{"compound": "amorphous indium-zinc oxide (1:3 In:Zn)", "system": "O atom (bonded to 1 In and 3 Zn; 3.11 Å from the defect) at interstitial H (charge +1; as a hydroxyl; nearest metals Zn at 2.4 Å, Zn at 2.4 Å, Zn at 2.6 Å, Zn at 2.6 Å and In at 2.6 Å)", "method": "HSE06 on r²SCAN geometries", "remark": "such values missed their lab check; a learned potential made the glass", "C_Q(¹⁷O) [MHz]": -1.74}
{"compound": "hexagonal CoSn", "space_group": "P6/mmm", "system": "isostructural with CoSn", "experimental value": "a = 5.27, c = 4.25 Å (B35)", "method": "r²SCAN", "lattice parameter a [Å]": 5.246, "c lattice constant [Å]": 4.181}
{"compound": "Ru2Al3", "space_group": "I4/mmm", "system": "Y on Ru's site, rich limits set by the pure elements or spontaneous vacancies, ignoring other compounds", "method": "PBEsol on r²SCAN geometries", "remark": "not checked against measurements", "dissolution energy of Y from bulk Y (Ru-rich) [eV]": 2.47, "dissolution energy of Y from bulk Y (Al-rich) [eV]": 0.79}
{"compound": "ZnO (P63mc) with P on 6.25% of the Zn sites (2.6×10²¹ cm⁻³)", "system": "periodic array of neutral dopants, at the undoped r2SCAN lattice, site symmetry m, no spin-orbit coupling", "method": "LAK on r²SCAN geometries", "remark": "not checked against measurements", "theoretical mean in-gap impurity-band position ⟨EIB⟩ − E_VBM [eV]": 0.06, "theoretical in-gap impurity band minimum (energy above the VBM) [eV]": -0.14, "theoretical maximum energy of the in-gap impurity band (IB), referenced to Ev [eV]": 0.15, "proportion of in-gap impurity band states occupied by electrons [%]": 100, "in-gap IB weight on P [%]": 24, "contribution of the atoms neighboring P to the in-gap impurity band [%]": 44}
{"compound": "gas-phase oxidative addition of SiH2Cl2 to NiCl2 to form Ni(SiH2Cl)Cl3", "method": "PBE0-D3(BJ) on a saddle from the learned potential OrbMol-v2", "remark": "not checked against measurements; DFT didn't confirm this saddle", "triplet transition-state electronic energy versus separated reactants [kJ mol⁻¹]": 187.7, "transition-state electronic energy relative to the separated reactants (quintet path) [kJ/mol]": 394.9}
{"compound": "monoclinic zirconium oxide", "space_group": "P21/c", "system": "Ca_Zr–Cl_O, charge 0, spin 1/2, on the O site with 3 Zr at a mean 2.09 Å, about C1 symmetry, nucleus: Zr with 7 O at 2.07 to 2.29 Å and 1 Cl at 2.87 Å, 2.13 Å from the atom with the most spin", "method": "DD-PBE0 on HSE06 geometries", "remark": "this charge is never the stable one; the isotropic part lacks core polarization", "anisotropic component (A∥ − A_iso)/2 of the ⁹¹Zr hyperfine tensor [MHz]": -0.35}
{"compound": "polar o-phase (Pca21) HfO2 (101) film with 8 layers of metal ions and vacuum on both sides", "system": "P along c, 1 Cl⁻ added to the P+ surface and 1 H⁺ to the P− surface per 36 Å²", "method": "PBEsol on r²SCAN+rVV10 geometries", "remark": "not checked against measurements; the bare film is only metastable", "adsorption energy ΔE_ads of HCl on the bare slab, normalized per pair of surface charges added (negative if stabilizing) [eV]": -3.616}
{"compound": "gas-phase dissociative electron attachment e⁻ + Ga(SiMe3)Cl2 → Ga(SiMe3)Cl⁻ + Cl", "method": "CCSD(T)//ωB97X-D3(BJ)", "remark": "not checked against measurements", "thermochemical threshold at 0 K [eV]": 2.53}